HSE06 on r2SCAN geometries predicts that a Ga atom (neighbours O at 1.84, 1.84 and 1.87 Å; nearest metal Ga at 3.02 Å; 2.84 Å from the defect) with the most spin in its sphere at an O vacancy holding one H (charge 0; as H on metal; the missing O was bonded to 2 Ga and 2 Zn; nearest metals Zn at 1.8 Å, Ga at 2.1 Å, Zn at 2.6 Å, Ga at 2.8 Å and Zn at 3.1 Å) in amorphous gallium zinc oxide with an atomic Ga:Zn ratio of 1:1 (remark: not checked against measurements; a learned potential made the glass; it may ionize in a larger cell; this method's Ga and In couplings were 30 to 70% too small in two measured radicals; the isotropic part lacks core polarization; this form is never the stable one in HSE06) has an isotropic ⁶⁹Ga hyperfine coupling of 2666 MHz, a principal ⁶⁹Ga hyperfine value (smallest in size) of 2605 MHz, a principal ⁶⁹Ga hyperfine value (middle in size) of 2606 MHz and a principal ⁶⁹Ga hyperfine value (largest in size) of 2786 MHz.
optB88-vdW//rev-vdW-DF2 gives the reaction C2H5* → C2H4* + H* on Al-terminated Al3Ta(110) precovered with 4.3 C2H5 per nm² (supercell area of 1.4 nm²) (remark: the same calculation in rev-vdW-DF2 missed its lab check on clean surfaces' barriers; it binds differently on the clean surface) an energy of the transition state less that on the clean surface, both relative to the gas of 0.34 eV.
r2SCAN on HSE06 geometries gives substitutional Hf on the Ga site next to substitutional Be on the Ga site in β-gallium oxide (charge +1, spin 1/2, on the Ga site with 4 O at a mean 1.84 Å and the Ga site with 6 O at a mean 2.00 Å, about C1 symmetry, nucleus: O with 1 Be at 1.60 Å and 2 Ga at 1.83 to 1.94 Å, 2.66 Å from the atom with the most spin) (remark: in a test radical the isotropic part was over 25% off the all-electron value) an isotropic ¹⁷O hyperfine coupling a of -5.96 MHz and an axial ¹⁷O hyperfine coupling b (A∥ = a + 2b) of -7.68 MHz.
B3LYP-D4/C-PCM predicts that the acid-hydrolysis transition state for the Mo-O bond of MoO<sub>2</sub>(OH)-OMoO<sub>2</sub>OH (MoO<sub>3</sub> cluster) with H<sub>3</sub>O⁺ in water (1 further explicit water, etchant at 1 mol/L, hydrolysis; at this point: Mo-O breaks and H transfer) has a Mo-O distance (bond to the leaving group) of 2.282 Å and a magnitude of the imaginary frequency of 510 cm-1.
r2SCAN meta-GGA predicts that one H sitting in an O vacancy of amorphous In-Ti oxide having In:Ti = 5:1 (mean over sites, E<sub>F</sub> = E<sub>CBM</sub>, vs. ½O<sub>2</sub> and ½H<sub>2</sub>) (remark: a learned potential made the glass; not checked against measurements; single trapped electrons weren't searched, and may be lower in hybrids; some of its traps are shallow in r2SCAN, and may ionise in a larger cell; at some sites another trap is over 1 eV lower) has a formation energy (charge -1) of 4.95 eV.
transition-state theory on HSE06-D3(BJ)//r2SCAN+rVV10 predicts that the reaction NH3(g) → NH2* + H* (dissociative adsorption; NH2 goes to the In atom and H to the N atom) at two bonded surface atoms (bare In and bare N) on adsorbate-free InN(11-20) (1.40 nm² supercell) (remark: r2SCAN+rVV10 missed its lab check on barriers) has a log10 of the rate of crossing the barrier in s⁻¹ (from the gas at 1 Torr, per free site, 550 °C) of 4.7, a log10 of the rate of crossing the barrier in s⁻¹ (from the gas at 1 Torr, per free site, 700 °C) of 4.4, a log10 of the rate constant of crossing the barrier in s⁻¹ (from the adsorbed state, 400 °C) of 5.1, a log10 of the rate constant of crossing the barrier in s⁻¹ (from the adsorbed state, 550 °C) of 6.6 and a log10 of the rate constant of crossing the barrier in s⁻¹ (from the adsorbed state, 700 °C) of 7.7.
RPBE//rev-vdW-DF2 gives SiH<sub>3</sub>Cl(ads) → SiH<sub>3</sub>(ads) + Cl(ads) on Mo<sub>3</sub>Si(110) (Si termination, I precoverage 5.9 nm⁻²) (supercell area of 1.35 nm²) (remark: an adsorbed state may be short-lived) a reverse activation barrier from the separately adsorbed products of 0.33 eV.
r2SCAN meta-GGA predicts that a Ga atom (bonded to 4 O; 2.68 Å from the defect) at interstitial H (charge +1; as a hydroxyl; nearest metals Ga at 2.5 Å, Ga at 2.6 Å, Ga at 2.6 Å, Ga at 2.7 Å and Ga at 3.3 Å) in amorphous gallium zinc oxide with an atomic Ga:Zn ratio of 5:1 (remark: not checked against measurements; a learned potential made the glass; includes a lasting rearrangement of the glass; without the cell's charged background, about 0.2 eV higher per unit of positive charge; with the core hole its sign may differ) has an initial-state Ga 1s binding-energy shift (relative to its element's mean in the defect-free film) of 0.32 eV and an initial-state Ga 1s binding-energy shift (relative to the same atom without the defect) of 0.08 eV.
r2SCAN+rVV10//rev-vdW-DF2 predicts that the reaction Al(C2H5)3* → Al(C2H5)2* + C2H5* on Al/Rh-terminated RhAl(110) precovered with 3.0 CH2CHCH2 per nm² (1.01 nm² cell) (remark: the same calculation in rev-vdW-DF2 missed its lab check on clean surfaces' barriers; it may split as it lands; the barrier may be too high, as the path starts above the reactants' lowest state; no saddle was found on the path) has an energy of the proposed path's top above the adsorbed reactant of 0.26 eV.
ωB97M-V//ωB97X-D3(BJ) gives the gas-phase dissociative ionization e⁻ + SbMe2(OSiMe3) → SbMe2⁺ + OSiMe3 + 2 e⁻ (remark: not checked against measurements) a thermochemical threshold energy at 0 K of 11.17 eV.
r2SCAN+rVV10 gives polar orthorhombic (Pca21) Hf0.5Zr0.5O2 with Er on 6.25% of the cation sites and compensating vacancies on 1.56% of the O sites (clamped to the polar phase's (001) plane at 0% biaxial strain, in its own lowest orientation, one quasi-random Hf15Zr15Er2O63 cell) an effective coordination number of Er of 6.4, a mean bond length of Er of 2.248 Å, an effective coordination number of Hf of 6.7, a mean bond length of Hf of 2.131 Å, an effective coordination number of Zr of 6.6 and a mean bond length of Zr of 2.142 Å.
harmonic transition-state theory on rev-vdW-DF2 predicts that Al(CH<sub>3</sub>)<sub>3</sub>* + MoCl<sub>5</sub>* → Al(CH<sub>3</sub>)<sub>3</sub>Cl* + MoCl<sub>4</sub>* on Mo(111) (remark: this method missed its lab check on barriers; only an estimate, as no saddle converged; further bonds break past the saddle) has a log10 of the forward rate constant in s⁻¹ (200 °C, per site at unit coverages) of 4.2, a log10 of the forward rate constant in s⁻¹ (300 °C, per site at unit coverages) of 6.1, a log10 of the forward rate constant in s⁻¹ (400 °C, per site at unit coverages) of 7.4 and a log10 of the backward rate constant in s⁻¹ (300 °C, per site at unit coverages) of 13.1.